r2SCAN+rVV10 run on Li2SrSiO4 [P3121] finished: G = 63 GPa, Young's modulus E = 157 GPa